First-principles data

melt-quenched amorphous Ti–Nb–Ge–O (13.5 at.% Ti, 11.9 at.% Nb, 6 at.% Ge and 68.7 at.% O) by r2SCAN with HSE06's shift (remark: a learned potential made the glass) -> calculated Tauc gap 4.120 eV, refractive index at 633 nm 2.167
melt-quenched amorphous Sn–Al–In–O (23.3 at.% Sn, 9.9 at.% Al, 2.1 at.% In and 64.7 at.% O) by r2SCAN with HSE06's shift (remark: a learned potential made the glass) -> calculated Tauc gap 2.737 eV, refractive index at 633 nm 1.961
melt-quenched amorphous Ti–Al–O (25.5 at.% Ti, 9.4 at.% Al and 65.1 at.% O) by r2SCAN with HSE06's shift (remark: a learned potential made the glass) -> calculated Tauc gap 4.031 eV, refractive index at 633 nm 2.268
melt-quenched amorphous SiTe (atomic ratio Si:Te = 16:84) by r2SCAN with HSE06's shift (remark: a learned potential made the glass; this method failed a lab check: Tauc gap, between like materials) -> calculated Tauc gap 0.663 eV
amorphous Hf47Si39Al14 oxide by r2SCAN with HSE06's shift (remark: a learned potential made the glass) -> calculated Tauc gap 6.009 eV, refractive index at 633 nm 1.790
melt-quenched amorphous Ti28.1Ba7.9O64 by r2SCAN with HSE06's shift (remark: a learned potential made the glass) -> calculated Tauc gap 4.275 eV, refractive index at 633 nm 2.193
melt-quenched amorphous Nb–Ti–Zr–O (17.6 at.% Nb, 9.7 at.% Ti, 3 at.% Zr and 69.6 at.% O) by r2SCAN with HSE06's shift (remark: a learned potential made the glass) -> calculated Tauc gap 4.117 eV, refractive index at 633 nm 2.281
melt-quenched amorphous Si–Al–B–Li–O (13.8 at.% Si, 9.3 at.% Al, 8.9 at.% B, 8.5 at.% Li and 59.3 at.% O) by r2SCAN with HSE06's shift (remark: a learned potential made the glass) -> calculated Tauc gap 6.980 eV, refractive index at 633 nm 1.536
melt-quenched amorphous Nb–Ti–Ge–O (17.9 at.% Nb, 9.7 at.% Ti, 2.7 at.% Ge and 69.7 at.% O) by r2SCAN with HSE06's shift (remark: a learned potential made the glass) -> calculated Tauc gap 4.127 eV, refractive index at 633 nm 2.214
amorphous La66Si22Hf12 oxide by r2SCAN with HSE06's shift (remark: a learned potential made the glass) -> calculated Tauc gap 5.498 eV, refractive index at 633 nm 1.958
amorphous Si53Mg31Sr16 oxide by r2SCAN with HSE06's shift (remark: a learned potential made the glass) -> calculated Tauc gap 6.043 eV, refractive index at 633 nm 1.594
melt-quenched amorphous Zr–Si–Al–Hf–O (19 at.% Zr, 9.5 at.% Si, 3.7 at.% Al, 1.7 at.% Hf and 66 at.% O) by r2SCAN with HSE06's shift (remark: a learned potential made the glass) -> calculated Tauc gap 5.270 eV, refractive index at 633 nm 1.927
melt-quenched amorphous Si–Al–B–O (24.3 at.% Si, 8.8 at.% Al, 2.1 at.% B and 64.9 at.% O) by r2SCAN with HSE06's shift (remark: a learned potential made the glass) -> calculated Tauc gap 6.820 eV, refractive index at 633 nm 1.492
melt-quenched amorphous Si–Ge–Ca–O (18.6 at.% Si, 11.2 at.% Ge, 5.3 at.% Ca and 64.9 at.% O) by r2SCAN with HSE06's shift (remark: a learned potential made the glass) -> calculated Tauc gap 5.547 eV, refractive index at 633 nm 1.570
melt-quenched amorphous Hf–La–Ta–O (14.8 at.% Hf, 13.1 at.% La, 6.5 at.% Ta and 65.6 at.% O) by r2SCAN with HSE06's shift (remark: a learned potential made the glass) -> calculated Tauc gap 5.121 eV, refractive index at 633 nm 2.086
melt-quenched amorphous Si–Ca–O–N (24.9 at.% Si, 18 at.% Ca, 36 at.% O and 21.1 at.% N) by r2SCAN with HSE06's shift (remark: a learned potential made the glass) -> calculated Tauc gap 5.119 eV, refractive index at 633 nm 1.794
melt-quenched amorphous Ta–Sc–O (22.1 at.% Ta, 9 at.% Sc and 68.8 at.% O) by r2SCAN with HSE06's shift (remark: a learned potential made the glass) -> calculated Tauc gap 4.735 eV, refractive index at 633 nm 2.097
melt-quenched amorphous Zn–Si–Sn–W–O (17.5 at.% Zn, 7.8 at.% Si, 6.3 at.% Sn, 5.6 at.% W and 62.7 at.% O) by r2SCAN with HSE06's shift (remark: a learned potential made the glass) -> calculated Tauc gap 3.964 eV, refractive index at 633 nm 1.901
melt-quenched amorphous Nb–Hf–Te–O (18.2 at.% Nb, 10 at.% Hf, 2.1 at.% Te and 69.7 at.% O) by r2SCAN with HSE06's shift (remark: a learned potential made the glass) -> calculated Tauc gap 4.213 eV, refractive index at 633 nm 2.159
melt-quenched amorphous Si–P–O (23.3 at.% Si, 8.6 at.% P and 68.1 at.% O) by r2SCAN with HSE06's shift (remark: a learned potential made the glass) -> calculated Tauc gap 7.648 eV, refractive index at 633 nm 1.489
melt-quenched amorphous Sn–Ga–W–O (20.4 at.% Sn, 10.6 at.% Ga, 3.1 at.% W and 65.9 at.% O) by r2SCAN with HSE06's shift (remark: a learned potential made the glass) -> calculated Tauc gap 2.935 eV, refractive index at 633 nm 2.034
melt-quenched amorphous Si–B–O–N (35.6 at.% Si, 3.5 at.% B, 29.8 at.% O and 31.1 at.% N) by r2SCAN with HSE06's shift (remark: a learned potential made the glass) -> calculated Tauc gap 5.161 eV, refractive index at 633 nm 1.721
amorphous Ta75Zn19Ti6 oxide by r2SCAN with HSE06's shift (remark: a learned potential made the glass) -> calculated Tauc gap 4.521 eV, refractive index at 633 nm 2.078
melt-quenched amorphous GeAsTe (atomic ratio Ge:As:Te = 24:25:51) by r2SCAN with HSE06's shift (remark: a learned potential made the glass; this method failed a lab check: Tauc gap, between like materials) -> calculated Tauc gap 0.648 eV